Calculated properties

r2SCAN meta-GGA predicts that cooperite (platinum(II) sulfide) (-4.5% biaxial strain in the (100) plane) (remark: without LO-TO splitting) has a top optical phonon of 530 cm-1.
DFT (PBEsol) gives magnesium pyrovanadate (space group P-1, No. 2) a lowest optical phonon at the zone centre (negative if imaginary) of 66.56 cm⁻¹, a mean electronic relative permittivity of 4.049 and a long-wavelength refractive index (mean over directions) of 2.012.
PET-OMAD-S+D3(BJ) (machine-learned potential) predicts that GaLiSSe (space group I212121, No. 24) has a shear modulus (Hill average) of 17.45 GPa, a Young's modulus (Hill average) of 46.44 GPa, a highest zone-centre vibration of the computed cell of 414.0 cm⁻¹, a Poisson's ratio (Hill average) of 0.330, a longitudinal speed of sound in a polycrystal of 4.241 km/s and a transverse speed of sound in a polycrystal of 2.135 km/s.
DFT (PBEsol) gives InPd5 (space group P-62m, No. 189) a resistivity times mean free path, ρλ (in the basal plane) of 8.621 10⁻¹⁶ Ω m², a resistivity times mean free path, ρλ (along c) of 14.92 10⁻¹⁶ Ω m², a Poisson's ratio (Hill average) of 0.365, a longitudinal speed of sound in a polycrystal of 4.665 km/s, a transverse speed of sound in a polycrystal of 2.150 km/s and an elastic Debye temperature of 290.6 K.
r2SCAN0 gives AlHNaP (space group P63mc, No. 186) a computed band gap of 4.08 eV.
HSE06 hybrid DFT gives HfTaZnGa (space group I-4m2) a computed band gap of 0.00 eV.
DFT-LDA predicts that AgGaZr (space group P-6m2, No. 187) has a density of states within about 0.2 eV of the Fermi level of 0.656 states/eV per atom and a mean Fermi velocity of 3.931 10⁵ m/s.
HSE06 hybrid DFT predicts that BaBi2S4 (space group R-3m) has a computed smallest direct gap of 1.671 eV.
AM05 gives IrMn3Sc2 (space group R-3m, No. 166) a density of states within about 0.2 eV of the Fermi level of 1.229 states/eV per atom, a spin polarisation near the Fermi level of 15.49 % and a largest spin moment on one atom of 0.326 μB.
r2SCAN+D3(BJ) predicts that GeSiSn2 (space group Pmm2, No. 25) (+1.5% biaxial strain in the (001) plane, other dimensions held) has a computed band gap of 0.00 eV.
AK13 predicts that Ba2ZnTe2F2 (space group P-4m2) (+3.38% shear strain between [001] and [100]) has a computed band gap of 2.57 eV.
r2SCAN meta-GGA gives GdNi2 (space group Fd-3m, No. 227) a net moment of 0.00 μB/atom. In experiments on it, the saturation moment per atom is 2.37 μB (C15 Laves (MgCu2 type)).
rVV10 gives rhenium ditelluride (space group P63/mmc, No. 194) a computed band gap of 0.00 eV.
rev-vdW-DF2 predicts that BiLi2Rb4Sb (space group Amm2, No. 38) (-3% uniaxial strain along [001]) has an energy relative to the unstrained cell of 1.915 meV/atom and a uniaxial stress, positive in tension of -0.491 GPa.
r2SCAN meta-GGA gives YInSc2Te2 (space group P4mm) (remark: doubtful: the cell and its end members may not have kept one structure) an energy of mixing from YScTe and InScTe in the P4/nmm structure of 77.63 meV/atom.
DFT-LDA predicts that CdMgO2 (space group I-42d, No. 122) has a hole mass (harmonic mean over directions) of 0.838 m_e, a shear modulus (Hill average) of 30.37 GPa, a Young's modulus (Hill average) of 84.19 GPa, an elastic constant C11 of 145.9 GPa and an elastic constant C12 of 115.8 GPa.
r2SCAN meta-GGA predicts that AlB2Ga2N5 (space group R3m, No. 160) has a volume of 9.0 Å³/atom.
HISS predicts that HfPd4Zr (space group Cmmm, No. 65) has a volume of 17.0 Å³/atom.
HSE06 hybrid DFT predicts that Si2Ti2Zr (space group P4/mbm, No. 127) (remark: without LO-TO splitting) has a top optical phonon of 434 cm-1.
r2SCAN meta-GGA predicts that BaCa4Te5 (space group C2/m, No. 12) (-4.5% biaxial strain in the (001) plane) has an energy relative to the unstrained cell of 37.11 meV/atom and a mean in-plane stress, positive in tension of -4.009 GPa.
WC+SOC gives Ca2PdPt (space group P4/mmm, No. 123) a computed band gap of 0.00 eV.
r2SCAN+D3(BJ) predicts that InSbSe3 (space group Cmc21, No. 36) (+1.5% uniaxial strain along [100]) has a lattice constant a of 4.011 Å, a lattice constant b of 19.67 Å, a lattice constant c of 6.778 Å, a density of 5.881 g/cm³, a mean distance to the nearest neighbour of 2.724 Å and a shortest distance from Se to its first shell of neighbours of 2.673 Å. When unstrained InSbSe3 (α, orthorhombic) is measured, the density is 6.16 g/cm³.
HSE06 hybrid DFT gives Al3BP4 (space group R3m, No. 160) a computed smallest direct gap of 1.946 eV.
r2SCAN meta-GGA predicts that S4SeZr (space group P2/m, No. 10) (remark: doubtful: it includes the strain energy of another functional's geometry) has an energy of formation of -0.71 eV/atom.